Simulation summary

[PBEsol] B2NP [R3m, No. 160]: mean atomic volume = 8.7 Å³/atom
[PBEsol] WSe2, Ga incorporated on the W sublattice in a sheet, 1 in 12: energy of substitution = 3.74 eV
[PBE] K2PtH4 [I4/mmm], (100) surface, 8.5 Å film: conduction band minimum below the vacuum level = 2.00 eV
[PBEsol] ordered Hf0.5Zr0.5SiO4 [I-4, No. 82], N incorporated on the O sublattice (site 1 of 2), 1 in 16: a = 4.740 angstrom, cell parameter along the c axis = 10.44 angstrom, mean distance between the dopant and the closest atom = 1.729 angstrom, relative change in mean atomic volume = 0.824 %